Task: estimate the r2SCAN+U result for MnCsPO₃F₃ (space group P2₁).
Answer: C44 21.1 GPa, C55 15.5 GPa, C66 21.2 GPa, C15 6.2 GPa, C25 3.3 GPa and C35 5.9 GPa

Task: estimate the r2SCAN+rVV10 result for C2H2ClN3 (space group Pca21).
Answer: bulk modulus B0 17 GPa